Simulation summary

- *CH₃CH₂I → *C₂H₅ + *I on CH₂CHCH₂*-precovered Mo(110), 2.7 CH₂CHCH₂* nm⁻², surface cell area 1.12 nm²: harmonic transition-state theory on rev-vdW-DF2 (remark: this method missed its lab check on clean surfaces' barriers; any barrier to entering the layer is left out) log10 of the reaction probability per collision from the gas (300 °C, if the layer doesn't block it) 0.0
- reaction Ir(MeCp)(cod)* → Ir(cod)* + (MeCp)* on Ir(211) precovered with 7.7 NH per nm², 1.82 nm² cell, cod: 1,5-cyclooctadiene: harmonic transition-state theory on optB88-vdW//rev-vdW-DF2 (remark: the same calculation in rev-vdW-DF2 missed its lab check on clean surfaces' barriers; any barrier to entering the layer is left out; may be too fast, as any rise to the separated fragments isn't counted) log10 of the reaction probability per collision from the gas (300 °C, if the layer doesn't block it) -7.0
- HCOOH(ads) → HCOO(ads) + H(ads) on Ru(0001) with 2.9 nm⁻² of preadsorbed trimethylenemethane, 1.02 nm² cell, tmm: trimethylenemethane: harmonic transition-state theory on rev-vdW-DF2 (remark: this method missed its lab check on clean surfaces' barriers; the barrier may be too high, as the path starts above the reactants' lowest state; any barrier to entering the layer is left out) log10 of the reaction probability per collision from the gas (300 °C, if the layer doesn't block it) -2.7